First-principles data

| Formula | Case | Theory | Te Bader charge (mean of 3 atoms, 3.5 Å from defect centre) [e] | Cd Bader charge (mean of 3 atoms, 3.7 Å from defect centre) [e] | Te Bader charge (mean of 2 atoms, 4.8 Å from defect centre) [e] | Cd Bader charge (mean of 3 atoms, 5.8 Å from defect centre) [e] | Te Bader charge (mean of 3 atoms, 5.9 Å from defect centre) [e] |
|---|---|---|---|---|---|---|---|
| cubic cadmium telluride | Ag incorporated on the Cd sublattice neighboring Cl incorporated on the Te sublattice (AgCd–ClTe), in the q = 0 charge state | DFT (r2SCAN) | -0.53 | 0.70 | -0.59 | 0.59 | -0.59 |